According to r2SCAN+rVV10, the reaction O-H* + HfCl4 → O-HfCl3* + HCl at a full inhibitor layer of bis(dimethylamino)dimethylsilane (bound by SiMe2(NMe2)2 + H* → SiC4H12N* + C2H7N; 2.1 per nm²) on non-crystalline SiO$_2$ with 4.1 surface OH groups per square nanometer (1.45 nm² of surface per supercell) (remark: one patch of a glass that a learned potential made; the slab has a lower form) has a QTAIM charge of the reacting O atom at the transition state of -1.50 e, a QTAIM charge of the reacting H atom at the transition state of 0.47 e, a QTAIM charge of the reacting Hf atom at the transition state of 2.53 e and a QTAIM charge of the reacting Cl atom at the transition state of -0.49 e.